[LDA] perovskite CaTiO3 with 1 Bi for Ca and 1 Sc for Ti in 8 formula units, one quasi-random cell, stress-free, space group P1, pseudocubic axes a ≤ b ≤ c, single domain at 0 K and fixed strain (remark: the same calculation in r2SCAN+rVV10 missed its lab check; the perovskite cell's tilts and polarity may come from its cation order; functionals disagree on how polar it is; the cell is polar, so this may be a frozen ferroelectric's response; r2SCAN+rVV10 overestimates undoped CaTiO3's permittivity): mean static permittivity = 162, static permittivity along a = 161, static permittivity along b = 195, static permittivity along c = 130
[rev-vdW-DF2] iridium (100) surface with adsorbed OH, lateral cell area: 1.19 nm² (remark: lies above a mixture of thinner and denser layers in rev-vdW-DF2): work function (3.4 per nm²) = 5.22 eV, mean Bader charge per adsorbate (3.4 per nm²) = -0.41 e, work function (8.4 per nm²) = 4.54 eV, mean Bader charge per adsorbate (8.4 per nm²) = -0.42 e, work function (10.1 per nm²) = 4.42 eV, mean Bader charge per adsorbate (10.1 per nm²) = -0.42 e
[transition-state theory on rev-vdW-DF2 with r2SCAN+rVV10's prefactor] one Ni atom adsorbed on the bare (0001) surface of α-Al2O3 (remark: the same calculation in r2SCAN+rVV10 missed its lab check on barriers; relaxed in another spin state, of nearly the same energy; functionals disagree on its spin): rate per path of hopping in the easiest direction (25 °C) = 1.1e+06 s⁻¹, rate per path of hopping in the easiest direction (100 °C) = 2.3e+07 s⁻¹, rate per path of hopping in the easiest direction (250 °C) = 7.5e+08 s⁻¹, rate per path of hopping in the easiest direction (400 °C) = 5.2e+09 s⁻¹
[transition-state theory on r2SCAN+rVV10] amorphous SiO2 with a free OH density of 1.4 nm⁻², etch step (*O)SiF3 + HF(g) + HF(g) → *OH + HF(g) + SiF4(g) (HF breaking the last Si-O back bond, with a second HF as the proton's relay; once the site has reacted with 2 HF), scission of the 1.59 Å bond at the Si with starting bonds Si-F 1.56, 1.57, 1.58 Å and Si-O 1.59 Å, in-plane cell area 1.45 nm² (remark: this method missed its lab check on barriers; a higher saddle may lie on the way; one patch of a glass that a learned potential made; one site of one small amorphous model; the products lie above the transition state; the surface is metastable, as it has a lower form): log10 of the rate constant of crossing the barrier in s⁻¹ (from the adsorbed state, 25 °C) = -3.1, log10 of the rate constant of crossing the barrier in s⁻¹ (from the adsorbed state, 250 °C) = 3.1, log10 of the rate constant of crossing the barrier in s⁻¹ (from the adsorbed state, 600 °C) = 6.4
[r2SCAN+rVV10//rev-vdW-DF2] NbI5 adsorbed on Si-terminated NbSi2(10-12) precovered with 9.8 H per nm², lateral cell area: 1.53 nm² (remark: the same calculation in rev-vdW-DF2 missed its lab check on clean surfaces; the surface itself rearranges; the layer rearranges into a higher form than its reference, and a lower one may exist; an adsorbed state may be short-lived; it may split as it lands): change in adsorption energy from the clean surface (positive if weaker) = 1.44 eV
[HSE06 on r2SCAN+rVV10 geometries] SrTiO3 (perovskite, 8 f.u. cell, 4 Ca in place of Sr, 4 Hf in place of Ti), one special quasirandom structure, stress-free (remark: not checked against measurements; the perovskite cell's tilts and polarity may come from its cation order): energy relative to 0.5 perovskite SrTiO3 + 0.5 perovskite CaHfO3 = 137.4 meV per formula unit
[r2SCAN+rVV10] hydroxylated ZnO(10-10) (wurtzite) with 3.0 terminal OH, 3.0 bridging OH and 3.0 H2O per square nanometre, reaction O-H* + InMe3 → O-InMe2* + CH4 (first ligand exchange), lateral cell area of 1.34 nm²: H-C distance at the transition state (a bond that the reaction forms) = 1.39 Å, In-O distance at the transition state (a bond that the reaction forms) = 2.19 Å, O-H distance at the transition state (a bond that the reaction breaks) = 1.27 Å, In-C distance at the transition state (a bond that the reaction breaks) = 2.40 Å, lower bound on the transition state's imaginary frequency = 1111 cm-1
[r2SCAN+rVV10] clean Si(001)-(2×1) surface, band of the Ge-H stretch of GeH bonded to Ge and two Si (one mode per cell) at the reacting site after the step SiHCl3(g) → SiCl3* + H* (at the two atoms of one dimer (bare Ge and bare Ge)), A_cell = 2.4 nm² (remark: not checked against measurements; the product may have lower forms): infrared intensity (per cell, field normal to the surface) = 14 km/mol